Calculated properties

When NiFe2TiO6 in R3 is calculated with r2SCAN+U, the theoretical bandgap is 2.5 eV. When FeCaLiAs2 in P21/c, #14 is calculated with HSE, the theoretical bandgap is 1.2 eV. We ran QSGW on VLiK2O4 in I-4, #82 and found that its theoretical bandgap is 8.0 eV. We ran r²SCAN on GaYbH in Cmcm, #63 and found that its theoretical bandgap is 0.0 eV. When ZnSiTe3 in C2221, #20 is calculated with G0W0 with spin-orbit coupling, the theoretical bandgap is 1.6 eV. We ran GW (G₀W₀@r2SCAN) on CdMgGeSe4 in Pnma, #62 (start: r²SCAN) and found that its theoretical bandgap is 2.1 eV. We ran r2SCAN+rVV10 on BaPoO3 in Pnma, #62 and found that its theoretical bandgap is 0.1 eV. We ran HSE on HfMgTl2S4 in C2/c, #15 and found that its theoretical bandgap is 1.2 eV. When CdBaSbH in P4/nmm, #129 is calculated with HSE, the theoretical bandgap is 0.4 eV. We ran HSE on NiBaS2 in Cmcm, #63 and found that its theoretical bandgap is 1.6 eV. We ran HSE on NaI2O4F3 in C2/m, #12 and found that its theoretical bandgap is 5.0 eV. When Tc4AcGe2 in Cmmm, #65 is calculated with r²SCAN, the theoretical bandgap is 0.0 eV. When Hf3Rb4Se14 in C2/c, #15 is calculated with r2SCAN+rVV10, the theoretical bandgap is 1.9 eV. We ran r2SCAN+rVV10 on silver hydrosulfide in R3m, #160 and found that its theoretical bandgap is 1.0 eV. When Hg3O in C2/c is calculated with rev-vdW-DF2, the theoretical bandgap is 0.6 eV. We ran r²SCAN on Pb2CaTeO6 in R-3, #148 and found that its theoretical bandgap is 3.6 eV.